Calculated properties

1. LaAlF6 (space group Fm-3m): DFT (PBEsol) (remark: doubtful) hole mass (harmonic mean over directions) 5.621 m_e
2. LuZnPTe (space group R-3m): MACE-MPA-0 (machine-learned potential) (remark: doubtful: it includes the strain energy of another functional's geometry) formation energy -0.83 eV per atom
3. rhombohedral In₄Al₃N₇ (space group R3m, #160), on the lattice of Sc4Al3N7: HSE06 hybrid DFT theoretical band gap 3.14 eV
4. orthorhombic Mn₂Fe₂Pd₃ (space group Imm2, #44), +2.25% shear strain between [100] and [010]: r2SCAN meta-GGA (remark: doubtful: it relaxed to a cell whose proportions differ from the given one's by over 8%) density of states within about 0.2 eV of the Fermi level 0.487 states/eV per atom, spin polarisation near the Fermi level -40.84 %, largest spin moment on one atom 3.975 μB, energy relative to the unstrained cell 2.228 meV/atom, shear stress 2.221 GPa